[r²SCAN+rVV10] rhombohedral RbCeSe2 (No. 166): rubidium phonon band centre = 79 cm⁻¹, cerium phonon band centre = 110 cm⁻¹, selenium phonon band centre = 121 cm⁻¹
[DFT-r2SCAN] PbHfO3 (Pbam): lead phonon band centre = 71 cm⁻¹, hafnium phonon band centre = 159 cm⁻¹, oxygen phonon band centre = 374 cm⁻¹
[DFT-r2SCAN] cubic TiRuIrGa (No. 216): titanium phonon band centre = 263 cm⁻¹, ruthenium phonon band centre = 191 cm⁻¹, iridium phonon band centre = 139 cm⁻¹, gallium phonon band centre = 193 cm⁻¹
[DFT-r2SCAN] tetragonal Mg2Ir5ZnB2 (No. 127): magnesium phonon band centre = 255 cm⁻¹, iridium phonon band centre = 130 cm⁻¹, zinc phonon band centre = 212 cm⁻¹, boron phonon band centre = 515 cm⁻¹
[DFT-r2SCAN] LiNbO3-type PbZnO3 (No. 161): mean phonon frequency = 296 cm⁻¹, Debye temperature ΘD based on the mean phonon frequency ⟨ω⟩ = 569 K, maximum phonon gap = 0 cm⁻¹, zero-point energy = 55.1 meV per atom, constant-volume specific heat capacity at 298 K = 0.320 J/(g K)
[r²SCAN+U] orthorhombic HoFeO3: holmium phonon band centre = 131 cm⁻¹, iron phonon band centre = 262 cm⁻¹, oxygen phonon band centre = 422 cm⁻¹
[r²SCAN+U] gamma-LiFeO2: lithium phonon band centre = 367 cm⁻¹, iron phonon band centre = 246 cm⁻¹, oxygen phonon band centre = 417 cm⁻¹
[r²SCAN+U] monoclinic LiFeP2O7 (No. 4): lithium phonon band centre = 366 cm⁻¹, iron phonon band centre = 251 cm⁻¹, phosphorus phonon band centre = 643 cm⁻¹, oxygen phonon band centre = 524 cm⁻¹
[DFT-r2SCAN] monoclinic AgPd(SO4)2 (No. 12): silver phonon band centre = 81 cm⁻¹, palladium phonon band centre = 197 cm⁻¹, sulfur phonon band centre = 645 cm⁻¹, oxygen phonon band centre = 492 cm⁻¹
[r²SCAN+rVV10] monoclinic K4CuAgAs2 (No. 12): potassium phonon band centre = 108 cm⁻¹, copper phonon band centre = 127 cm⁻¹, silver phonon band centre = 91 cm⁻¹, arsenic phonon band centre = 134 cm⁻¹
[DFT-r2SCAN] rhombohedral La2CuRhO6 (No. 148): lanthanum phonon band centre = 121 cm⁻¹, copper phonon band centre = 226 cm⁻¹, rhodium phonon band centre = 240 cm⁻¹, oxygen phonon band centre = 364 cm⁻¹
[DFT-r2SCAN] BaSrNF (R3m): barium phonon band centre = 101 cm⁻¹, strontium phonon band centre = 131 cm⁻¹, nitrogen phonon band centre = 321 cm⁻¹, fluorine phonon band centre = 158 cm⁻¹
[DFT-r2SCAN] monoclinic TbCl2F (No. 15): terbium phonon band centre = 123 cm⁻¹, chlorine phonon band centre = 178 cm⁻¹, fluorine phonon band centre = 267 cm⁻¹
[DFT-r2SCAN] rhombohedral Ba3SrIrO6 (No. 167): barium phonon band centre = 103 cm⁻¹, strontium phonon band centre = 161 cm⁻¹, iridium phonon band centre = 175 cm⁻¹, oxygen phonon band centre = 350 cm⁻¹
[r²SCAN+rVV10] orthorhombic Sr3AlSb3 (No. 64): strontium phonon band centre = 99 cm⁻¹, aluminum phonon band centre = 269 cm⁻¹, antimony phonon band centre = 99 cm⁻¹
[DFT-r2SCAN] La3Ga5SiO14 (P3): lanthanum phonon band centre = 130 cm⁻¹, gallium phonon band centre = 241 cm⁻¹, silicon phonon band centre = 587 cm⁻¹, oxygen phonon band centre = 445 cm⁻¹